DFT results

At the rev-vdW-DF2//r²SCAN+rVV10 level, the etch step (*O)3SiCl + HF(g) → (*O)3SiF + HCl(g) (HF replacing Cl) on low-cristobalite SiO2(101) carrying 4.9 single silanol (≡Si–OH) sites per nm² (simulation cell of 1.63 nm²) (remark: r2SCAN+rVV10 missed its lab check on barriers; a higher saddle may lie on the way) shows an activation barrier relative to the adsorbed reactants of 1.74 eV, a ΔE‡ measured from the separated reactants of 1.09 eV and a backward activation energy E_a,b (adsorbed products as reference) of 1.86 eV.
According to HSE06 on r²SCAN geometries, an O atom (bonded to 2 Ga and 1 Zn; 2.99 Å from the defect) at interstitial H (charge -1; as H on metal; nearest metals In at 1.8 Å, Ga at 1.9 Å, Zn at 3.3 Å, In at 3.4 Å and In at 3.4 Å) in amorphous In-Ga-Zn oxide (In:Ga:Zn = 2:2:1) (remark: such values missed their lab check; a learned potential made the glass; usually not the lowest form at this charge; includes a lasting rearrangement of the glass) has a ¹⁷O NMR quadrupolar coupling parameter C_Q of 5.51 MHz.
According to r2SCAN, Sn-doped orthorhombic Pbcn HfO2 with 3.12% of cation sites doped (cell and ions relaxed to zero stress, single Hf31SnO64 SQS cell) (remark: not checked against measurements) has an energy relative to the polar orthorhombic Pca2_1 phase of 9.1 meV per formula unit.
According to HSE06 on r²SCAN geometries, an O atom (bonded to 2 In and 2 Ga; 3.59 Å from the defect) at an O vacancy (charge +2; the missing O was bonded to 1 In and 2 Ga; nearest metals Ga at 2.1 Å, In at 2.1 Å, Ga at 2.2 Å, Ga at 2.6 Å and Ga at 3.4 Å) in In-Ga-O in the amorphous phase (In:Ga at. ratio 1:2) (remark: such values missed their lab check; a learned potential made the glass; includes a lasting rearrangement of the glass) has a ¹⁷O NMR quadrupolar coupling parameter C_Q of 3.54 MHz.
According to PBEsol, an B atom in an interstitial site at the Σ9 (221) symmetric tilt grain boundary with tilt axis [1-10] in CsCl-type RuAl (one impurity atom per 0.80 nm²) (remark: not checked against measurements) has a Δ(2γ_int) per solute atom in the Rice-Wang model, solute at its most stable site on either fracture surface (negative = embrittling) of -0.32 eV.
According to r²SCAN on HSE06 geometries, La on Hf's site in HfZrO4 (Pc) (polar orthorhombic phase, Hf and Zr in alternate (001) planes, charge +1, spin 1, about C1 symmetry, nucleus: Zr with 7 O at 2.03 to 2.28 Å, 7.62 Å from the atom with the most spin) (remark: a lower, rearranged state exists; the defect's images may have set the spin's place) has a quadrupolar coupling constant of ⁹¹Zr of 23.1 MHz and a spin density integrated over the atom's Voronoi cell of 0.007 electrons.
According to r2SCAN, hydrogen substituting for oxygen (H_O) in a-InGaZnO4 at a low density of 4.75 g/cm³ (Ga–H–In bridge in charge state +1, Ga–H 1.58 Å, H–In 2.43 Å, min. H···O separation 2.68 Å) (remark: a learned potential made the glass; this method's wavenumbers just missed their lab check) has a frequency of the highest harmonic H mode of 1810 cm^-1 and a Bader charge on H of -0.45 e.
According to binary-encounter-Bethe (BEB) theory on Hartree-Fock orbitals with an ωB97M-V threshold, gaseous Pd(acac) (name: (acetylacetonato)palladium) (remark: not checked against measurements; its ionization threshold is unsure; Hartree-Fock's electronic state may differ from DFT's) has a k_ion (Maxwellian electrons, k_BT = 2 eV) of 5.9e-16 m³/s, a k_ion (Maxwellian electrons, k_BT = 3 eV) of 4.1e-15 m³/s, a k_ion (Maxwellian electrons, k_BT = 5 eV) of 2.5e-14 m³/s and a k_ion (Maxwellian electrons, k_BT = 10 eV) of 1.3e-13 m³/s.
According to scalar-relativistic Hartree-Fock, a single gas-phase pair of neutral Sr and Cd atoms (lowest-energy electronic solution found, vs. two non-interacting atoms) (remark: not checked against measurements) has an interaction energy ΔE_int at 0.3 Å of 10818.2 eV, an interaction energy ΔE_int at 0.35 Å of 7395.2 eV, an interaction energy ΔE_int at 0.4 Å of 5204.6 eV, an interaction energy ΔE_int at 0.45 Å of 3668.7 eV, an interaction energy ΔE_int at 0.5 Å of 2668.9 eV and an interaction energy ΔE_int at 0.6 Å of 1529.1 eV.
At the optB88-vdW//rev-vdW-DF2 level, Mo(CO)2(NO)(ads) → Mo(CO)(NO)(ads) + CO(ads) on Mo(110) (remark: the same calculation in rev-vdW-DF2 missed its lab check; the barrier may be far too high, as the path may not begin at the reactant's lowest pose) shows an energy barrier for the surface reaction from the adsorbed initial state of 0.46 eV.
According to transition-state theory on rev-vdW-DF2//r²SCAN+rVV10, the reaction AcOH → OAc* + H* (by O-H scission; AcOH = acetic acid) on bare Pt(111) (1.07 nm² cell, gas at 10 Pa) (remark: this method missed its lab check on sticking probabilities; its electronic state is in doubt) has an Arrhenius activation energy for reaction from the adsorbed state (250 °C) of 0.48 eV, a log10 k_fwd (k_fwd in s⁻¹, adsorbed reactant) at 250 °C of 7.8, a log10 of the rate constant of the reverse reaction in s⁻¹ at 250 °C of 8.3 and a log10 of the reactive sticking probability at 250 °C of -3.0.
At the r²SCAN on HSE06 geometries level, interstitial C in wurtzite AlN (P63mc) (charge 0, spin 1, about Cs symmetry, nucleus: C with 1 N at 1.31 Å and 3 Al at 1.91 to 2.27 Å, part of the defect and with the most spin) (remark: the ground state is unsure) shows a spin density integrated over the atom's Voronoi cell of 0.801 electrons.
According to HSE06 on r²SCAN+rVV10 geometries, substitutional Li on the Al site at the 180° domain wall lying in the (11-20) plane of wurtzite AlN (armchair-oriented inversion boundary, net defect charge -2 e, 107 Å² of interface per defect) (remark: not checked against measurements; uncorrected for its images' field, which can attract the wall) has a trapping energy of the defect at the domain wall, positive if attractive of 0.122 eV and an absolute domain-to-domain energy difference of the defect of 0.000 eV.
At the r²SCAN+rVV10 level, an Al atom (bonded to O and 2 C, and to Si and 2 Ti of the surface) of intact adsorbed AlMe2(OiPr) on clean C54-TiSi2(001) (coverage 0.64 × 10¹⁴ cm⁻²) (remark: the thin slab distorts; the surface is metastable, as it has a lower form; a bond of the surface opens) shows a z − z(top heavy atom of the adsorbate-free surface) of 1.4 Å.
At the PBEsol ΔSCF on r²SCAN+rVV10 geometries level, a Cl atom (in AlCl; bonded to Al) of the adsorbed product of the step O-H* + O-AlCl2* → (O)2AlCl* + HCl (earlier: AlCl3 monomer binds at O-H and loses Cl as HCl) on Si(100)-(2×1) slab with one OH at the same end of every dimer in a row and one H at the opposite end (coverage 0.85 × 10¹⁴ cm⁻²) (remark: not checked against measurements; the product may have lower forms) shows a Cl 2p3/2 binding energy shift relative to Cl bonded to Al in gas-phase AlCl3 of -1.70 eV.
According to r2SCAN, a near-interface O vacancy in SiO2/4H-SiC(1-100) (site in the amorphous SiO2 film, 5.5 Å off interface 2, CN = 2 (Si)) (remark: one site in one model; one charge is only metastable; the same calculation in HSE06 missed its lab check) has an ε(+1/0) − E_VBM, 4H-SiC of -0.42 eV.
At the DD-PBE0 on HSE06 geometries level, interstitial C next to interstitial C in 4H-SiC (P63mc) (4H polytype, charge +1, spin 1/2, about Cs symmetry, nucleus: C with 1 C at 1.39 Å and 3 Si at 1.88 to 1.89 Å, 1.39 Å from the atom with the most spin) shows a ¹³C Fermi contact term a of -0.11 MHz, a dipolar part of the ¹³C hyperfine interaction, (A∥ − A_iso)/2 of 10.8 MHz and a spin density integrated over the atom's Voronoi cell of 0.096 electrons.
At the HSE06 on r²SCAN+rVV10 geometries level, ZrO2 (polar orthorhombic Pca2₁) doped with Sc on 6.25% of the cation sublattice and charge-balanced by vacancies on 1.56% of O sites ((001) film, +2% biaxial strain, Zr30Sc2O63 SQS cell, homogeneous polarization switching via Pbcm with O crossing the cation planes) (remark: not checked against measurements) shows a switching barrier E_b of 177.2 meV per formula unit.
According to r²SCAN+rVV10 with HSE06 band edges, a Cl interstitial in monoclinic As2Se3 (No. 14) (remark: a lower state may be missing) has a trap level E_t − E_v (1+/1-) of 0.77 eV and a trap depth E_c − E_t (1+/1-) of 1.23 eV.
At the rev-vdW-DF2//r²SCAN+rVV10 level, the reaction C5H13O2Si* + H* → C3H8 + C2H6O2Si* at a full inhibitor layer of trimethoxy(propyl)silane (bound by Si(nPr)(OMe)3 + H* → SiC5H13O2* + CH4O; 1.8 per nm²) on TiN(111) capped by 1 ML O in the next-layer N positions, with one in three O bearing H (A = 1.62 nm² per cell) (remark: r2SCAN+rVV10 missed its lab check on layers' densities and losses) shows an energy of reaction to the separated products of 0.49 eV.
At the ωB97M-V//ωB97X-D3(BJ) level, the gas-phase dissociative electron attachment e⁻ + HfCp(OMe) → HfCp⁻ + OCH3 (remark: not checked against measurements; spin-contaminated) shows a thermochemical onset at 0 K of 5.03 eV.
At the LDA level, polar Pca2₁ Hf0.5Zr0.5O2 with cation-site Ga and anion-site F fractions of 3.12% and 1.56% respectively (stress-free, one SQS (Zr16Hf15GaO63F), homogeneous switching, polar layers become spacers and spacers become polar) (remark: not checked against measurements; the band's highest image may be no saddle; another path to the same state is lower) shows a switching barrier E_b of 136.7 meV per formula unit.
According to ωB97M-V//ωB97X-D3(BJ), gaseous MoCl5(NMe3)⁺ (in loosely held pieces, cation of: pentachloro(trimethylamine)molybdenum) has a spin degeneracy of the electronic ground state of 3.
According to r²SCAN+rVV10, a loss peak (mostly the O-H stretch of hydrogen-bonded OH bonded to two Hf) in the infrared difference spectrum (after less before, reacting groups only, field normal to the surface, 20 cm-1 line width) of the step O-H* + SiMe3(NMe2) → O-SiMe3* + HNMe2 on hydroxylated (001) surface of monoclinic HfO2 with 7.6 bridging OH groups per nm² (in-plane cell area of 1.1 nm²) (remark: such values missed their lab check in r2SCAN+rVV10; the product may have lower forms) has a harmonic frequency of 3442 cm^-1.
According to transition-state theory with Eckart tunneling on CCSD(T)//ωB97X-D3(BJ), the gas-phase silylation TaCl5 + SiHCl3 → Ta(SiCl3)Cl4 + HCl (remark: not checked against measurements; its basis overbinds saddles with such heavy atoms, so the barrier is probably too low) has a common logarithm of the high-pressure limiting rate coefficient in cm³ molecule⁻¹ s⁻¹ at 100 °C of -36.7, a common logarithm of the high-pressure limiting rate coefficient in cm³ molecule⁻¹ s⁻¹ at 200 °C of -32.2, a common logarithm of the high-pressure limiting rate coefficient in cm³ molecule⁻¹ s⁻¹ at 300 °C of -29.1 and a common logarithm of the high-pressure limiting rate coefficient in cm³ molecule⁻¹ s⁻¹ at 400 °C of -27.0.
According to r²SCAN+rVV10//rev-vdW-DF2, CH2N(CH2)CHC(CH2)O(ads) → CH2NCHC(CH2)O(ads) + CH2(ads) on Cu(111) (remark: the same calculation in rev-vdW-DF2 missed its lab check) has an energy barrier for the surface reaction from the adsorbed initial state of 1.33 eV.
According to HSE06, Au2 Ba1 (No. 191) (r2SCAN-optimized geometry) has a ballistic-limit conductance per cross-sectional area, current crossing the (0001) plane of 0.209 ×10¹⁵ S/m², a ballistic-limit conductance per cross-sectional area, current crossing the (10-10) plane of 0.340 ×10¹⁵ S/m², a ballistic-limit conductance per cross-sectional area, current crossing the (11-20) plane of 0.340 ×10¹⁵ S/m² and a ballistic-limit conductance per cross-sectional area, current crossing the (10-11) plane of 0.309 ×10¹⁵ S/m².
According to LAK on r²SCAN geometries, an H atom (of a hydroxyl; nearest O at 0.980 and 1.76 Å; its O has Ga at 1.89 Å (which has 5 O), Ga at 1.96 Å (5 O)) at interstitial H (charge -1; as a hydroxyl; nearest metals Ga at 2.4 Å, Ga at 2.4 Å, Ga at 2.5 Å, Ga at 2.8 Å and Ga at 3.2 Å) in amorphous form of Ga2O3 (remark: such values missed their lab check, which had only other elements; a learned potential made the glass; metals trap two of the electrons, and in HSE06 such forms are almost never as stable as charge +1; includes a lasting rearrangement of the glass) has a nuclear quadrupole coupling constant C_Q of ²H of 0.238 MHz and an asymmetry parameter η of the electric field gradient tensor of 0.09.
According to r²SCAN + T-matrix, Fe incorporated on the Al sublattice in corundum (Al2O3) (uncharged, 5 unpaired e⁻) (remark: not checked against measurements; leaves out scattering by the defect's spin or reorientation) has a phonon-scattering resonance frequency f_res of 6.1 THz.
At the transition-state theory on r²SCAN+rVV10 level, the reaction O-H* + MoO2Cl2 → O-MoO2Cl* + HCl at a full inhibitor layer of butanethiol (bound by BuSH + OH* → C4H9S* + H2O; 3.1 per nm²), less one molecule per cell, on amorphous Ta2O5 with 4.7 OH per nm² (1.27 nm² cell, gas at 10 Pa) (remark: not checked against measurements; an unconfirmed saddle; one patch of a glass that a learned potential made; the slab has a lower form; with estimated vibrations) shows an Arrhenius activation energy for reaction from the adsorbed state (400 °C) of 0.60 eV, a log10 of the pre-exponential factor for the reaction from the adsorbed state in s⁻¹ at 400 °C of 13.2, a log10 k_fwd (k_fwd in s⁻¹, adsorbed reactant) at 400 °C of 8.7, a log10 of the rate constant of the reverse reaction in s⁻¹ at 400 °C of 12.8 and a log10 of the reactive sticking probability at 400 °C of -1.5.
At the scalar-relativistic Hartree-Fock level, an isolated pair of neutral Na and V atoms (lowest electronic state found, relative to the separate atoms) (remark: not checked against measurements) shows an interaction energy ΔE_int at 0.45 Å of 769.7 eV, an interaction energy ΔE_int at 0.5 Å of 557.5 eV, an interaction energy ΔE_int at 0.6 Å of 314.6 eV, an interaction energy ΔE_int at 0.7 Å of 195.0 eV, an interaction energy ΔE_int at 0.8 Å of 130.8 eV and an interaction energy ΔE_int at 0.9 Å of 90.74 eV.
According to r2SCAN, Ge-doped InGaZnO4 (R3m, 6.25% of In sites, 7.7×10²⁰ cm⁻³) (crystal with Ga and Zn in separate layers, periodic array of neutral dopants, at the undoped r2SCAN lattice, site symmetry 3m) (remark: not checked against measurements) has a ⟨d_NN⟩ around Ge of 1.965 Å, a shortest nearest-neighbour bond length at the germanium atom of 1.956 Å, a largest distance from Ge to a nearest neighbor of 1.975 Å, a Ge displacement from the substitutional site of 0.00 Å and an average nearest-neighbor distance of the replaced atom in the undoped crystal of 2.188 Å.